DFT results

| Crystal | Symmetry | Functional | Formation energy [eV/atom] |
|---|---|---|---|
| KNCO | R3m, No. 160 | WC | -1.0 |
| PdPt3Ag2Ga2 | I4mm, No. 107 | GGA-PBEsol | -0.4 |